RbKAgAs [P21/m]; MACE-MPA-0 (machine-learned potential); average volume per atom 32.0 Å3/atom
Pd1 V2 [P4/nmm]; r²SCAN; average volume per atom 13.8 Å3/atom
CdCl2-type cadmium dibromide; MACE-MPA-0+D3(BJ) (machine-learned potential); average volume per atom 28.5 Å3/atom
Al1 Ta3 [Cmcm]; r²SCAN; average volume per atom 17.3 Å3/atom